Computed values

With BEEF-vdW, we obtain for a Si(Al) center in MnCu2Al Heusler alloy [Fm-3m] (25% Si) (remark: doubtful: the k-mesh, or the interpolation on it, may be too coarse) an electronic density of states near the Fermi level (within about 0.4 eV) of 0.357 states/eV per atom and a spin polarisation in the vicinity of the Fermi level of -17.82 %.

Calculations on a neutral N(i) center in Cu5Si2S7 [C2] (28-atom cell) with DFT-LDA yield an electronic density of states near the Fermi level (within about 0.4 eV) of 0.350 states/eV per atom.

Calculations on Al substituting for Zn (14-fold site) in Cu4Zn8Sn [C2/m] (1 in 16) with DFT-LDA yield an electronic density of states near the Fermi level (within about 0.4 eV) of 0.294 states/eV per atom.

Calculations on an Y(Sr) center in Sr2CaAl9 [R-3m] (1 in 8) with TM yield an electronic density of states near the Fermi level (within about 0.4 eV) of 0.418 states/eV per atom.

With HSE06 hybrid DFT, we obtain for a Pt(Pd) center (4-fold site) in Y2Pd3AgAl4 [C222] (1 in 9) an electronic density of states near the Fermi level (within about 0.4 eV) of 0.494 states/eV per atom.

With HSE06 hybrid DFT, we obtain for Ta substituting for Nb (site 1 of 2) in Ti3Nb2W2N7 [P3m1] (16.7% Ta) an electronic density of states near the Fermi level (within about 0.4 eV) of 0.263 states/eV per atom.

Calculations on a neutral Va(Ni) center (4-fold site) in Ca2PdNi3As4 [P-4m2] (30-atom cell) with HSE06 hybrid DFT yield an electronic density of states near the Fermi level (within about 0.4 eV) of 0.388 states/eV per atom.

With r2SCAN+D3(BJ), we obtain for Ba2Nb13ZnO18 [Fmm2] an electronic density of states near the Fermi level (within about 0.4 eV) of 0.274 states/eV per atom.

Calculations on As substituting for Bi in Sc2BiS [R-3m] (1 in 7) with DFT (PBEsol) yield an electronic density of states near the Fermi level (within about 0.4 eV) of 0.522 states/eV per atom.

With r2SCAN meta-GGA, we obtain for a neutral H(i) center in Hf3PdNiAuAl3 [P3] (27-atom cell) an electronic density of states near the Fermi level (within about 0.4 eV) of 0.438 states/eV per atom.

With r2SCAN meta-GGA, we obtain for a neutral Va(Nb) center (site 3 of 3) in ordered Ta0.375Nb0.625 [P4/mmm] (32-atom cell) an electronic density of states near the Fermi level (within about 0.4 eV) of 1.304 states/eV per atom.

Calculations on a neutral Ti vacancy in TiPt6In [P4/mmm] (32-atom cell) with r2SCAN meta-GGA yield an electronic density of states near the Fermi level (within about 0.4 eV) of 0.606 states/eV per atom.